At the PET-OMat-S (machine-learned potential) level, the (100) Al2NiTa surface (space group #119) (film thickness 7.6 Å) shows a surface energy of 1.75 J/m2.

At the rev-vdW-DF2 level, PbNCSCl (space group #11) shows a mean electron mass of 0.90 m_e.

At the DFT-PBE level, Sr4Ti2NbSnO12 (space group I4/mmm) shows a largest spin moment on one atom of 0.181 μB and an energy of mixing from Sr2TiSnO6 and Sr2TiNbO6 in the P4/mmm structure of 14.09 meV/atom.

At the DFT-r2SCAN level, the (110) surface of BNbO4 (space group I41/amd) (8.7 Å film) shows an electron affinity of 5.00 eV.